{"compound": "Ta2V11", "space_group": "R-3m, rhombohedral", "method": "r2SCAN meta-GGA", "field gradient Vzz (Ta) [×10²¹ V/m²]": 3.97, "field gradient's asymmetry (Ta)": 0.00, "quadrupole coupling size (Ta) [MHz]": 304, "highest NQR line (Ta) [MHz]": 65.2}
{"compound": "Mn6FeIr", "space_group": "P4/mmm", "method": "r2SCAN meta-GGA", "field gradient Vzz (Fe) [×10²¹ V/m²]": -7.43, "field gradient's asymmetry (Fe)": 0.09}
{"compound": "Rh2NbIn", "space_group": "I4/mmm", "method": "r2SCAN meta-GGA", "field gradient Vzz (Rh) [×10²¹ V/m²]": -3.46, "field gradient's asymmetry (Rh)": 0.00, "field gradient Vzz (Nb) [×10²¹ V/m²]": -0.10, "field gradient's asymmetry (Nb)": 0.00, "quadrupole coupling size (Nb) [MHz]": 0.789, "highest NQR line (Nb) [MHz]": 0.132}
{"compound": "CsN2Pa", "space_group": "R-3m, rhombohedral", "method": "r2SCAN meta-GGA", "field gradient Vzz (N) [×10²¹ V/m²]": 2.02, "field gradient's asymmetry (N)": 0.00, "quadrupole coupling size (N) [MHz]": 0.998, "highest NQR line (N) [MHz]": 0.748}
{"compound": "MnRh5Zn2", "space_group": "I4/mmm, tetragonal", "method": "r2SCAN meta-GGA", "field gradient Vzz (Mn) [×10²¹ V/m²]": 0.50, "field gradient's asymmetry (Mn)": 0.42, "quadrupole coupling size (Mn) [MHz]": 4.03, "highest NQR line (Mn) [MHz]": 1.17, "field gradient Vzz (Zn) [×10²¹ V/m²]": -1.41, "field gradient's asymmetry (Zn)": 0.05}
{"compound": "Sc2MgPd4Al", "space_group": "R-3m", "method": "r2SCAN meta-GGA", "field gradient Vzz (Sc) [×10²¹ V/m²]": 0.08, "field gradient's asymmetry (Sc)": 0.00, "quadrupole coupling size (Sc) [MHz]": 0.409, "highest NQR line (Sc) [MHz]": 0.088, "field gradient Vzz (Mg) [×10²¹ V/m²]": 0.13, "field gradient's asymmetry (Mg)": 0.00}
{"compound": "RhV2Se4", "space_group": "C2/m", "method": "r2SCAN meta-GGA", "field gradient Vzz (Rh) [×10²¹ V/m²]": 3.89, "field gradient's asymmetry (Rh)": 0.79, "field gradient Vzz (V) [×10²¹ V/m²]": 1.75, "field gradient's asymmetry (V)": 0.93, "quadrupole coupling size (V) [MHz]": 2.21, "highest NQR line (V) [MHz]": 0.429}
{"compound": "InPt4Tb", "space_group": "F-43m, cubic", "method": "r2SCAN meta-GGA", "field gradient Vzz (Tb) [×10²¹ V/m²]": 0.00, "field gradient Vzz (In) [×10²¹ V/m²]": 0.00}
{"compound": "C18H16FNO2", "space_group": "P21, monoclinic", "method": "r2SCAN+rVV10", "field gradient Vzz (N) [×10²¹ V/m²]": 3.28, "field gradient's asymmetry (N)": 0.35, "quadrupole coupling size (N) [MHz]": 1.62, "highest NQR line (N) [MHz]": 1.36, "field gradient Vzz (F) [×10²¹ V/m²]": 27.2, "field gradient's asymmetry (F)": 0.17}
{"compound": "GdNi2O4", "space_group": "C2/c", "method": "r2SCAN+U", "field gradient Vzz (Gd) [×10²¹ V/m²]": -13.5, "field gradient's asymmetry (Gd)": 0.50, "quadrupole coupling size (Gd) [MHz]": 415, "highest NQR line (Gd) [MHz]": 216}
{"compound": "AsCuGeZr", "space_group": "P4/nmm, tetragonal", "method": "r2SCAN meta-GGA", "field gradient Vzz (Zr) [×10²¹ V/m²]": 1.15, "field gradient's asymmetry (Zr)": 0.00, "quadrupole coupling size (Zr) [MHz]": 4.89, "highest NQR line (Zr) [MHz]": 1.47, "field gradient Vzz (Cu) [×10²¹ V/m²]": 1.35, "field gradient's asymmetry (Cu)": 0.00}
{"compound": "AgMgPdSr", "space_group": "R3m, rhombohedral", "method": "r2SCAN meta-GGA", "field gradient Vzz (Ag) [×10²¹ V/m²]": 8.15, "field gradient's asymmetry (Ag)": 0.00}
{"compound": "Pt5AgGe", "space_group": "P4/mmm", "method": "r2SCAN meta-GGA", "field gradient Vzz (Ag) [×10²¹ V/m²]": 0.82, "field gradient's asymmetry (Ag)": 0.00, "field gradient Vzz (Ge) [×10²¹ V/m²]": -0.77, "field gradient's asymmetry (Ge)": 0.00, "quadrupole coupling size (Ge) [MHz]": 3.65, "highest NQR line (Ge) [MHz]": 0.608}
{"compound": "MnPt5Ti4", "space_group": "Pmmm, orthorhombic", "method": "r2SCAN meta-GGA", "field gradient Vzz (Mn) [×10²¹ V/m²]": -1.49, "field gradient's asymmetry (Mn)": 0.45, "quadrupole coupling size (Mn) [MHz]": 11.9, "highest NQR line (Mn) [MHz]": 3.44}
{"compound": "CoGeMg", "space_group": "Pnma, orthorhombic", "method": "r2SCAN meta-GGA", "field gradient Vzz (Mg) [×10²¹ V/m²]": -1.15, "field gradient's asymmetry (Mg)": 0.23, "quadrupole coupling size (Mg) [MHz]": 5.55, "highest NQR line (Mg) [MHz]": 1.65, "field gradient Vzz (Co) [×10²¹ V/m²]": 2.43, "field gradient's asymmetry (Co)": 0.40}
{"compound": "O2PtRh", "space_group": "R-3m, rhombohedral", "method": "r2SCAN meta-GGA", "field gradient Vzz (Rh) [×10²¹ V/m²]": 3.09, "field gradient's asymmetry (Rh)": 0.00, "field gradient Vzz (O) [×10²¹ V/m²]": 4.22, "field gradient's asymmetry (O)": 0.00, "quadrupole coupling size (O) [MHz]": 2.61, "highest NQR line (O) [MHz]": 0.783}